Task: estimate the LDA result for IrF4 (space group Fdd2) (remark: doubtful: the smearing may have much effect on the result).
Answer: net spin moment 0.2 μB per atom